Computed values

| crystal | space group | system | method | result |
|---|---|---|---|---|
| ordered MgSe0.5Te0.5 | R-3m, rhombohedral | at 2 GPa | B3PW91 | calculated minimum vertical band gap 2.603 eV |
| V5Ni | P2/m, monoclinic | +1.5% biaxial strain in the (001) plane, other dimensions held | r2SCAN | calculated energy band gap 0.0 eV |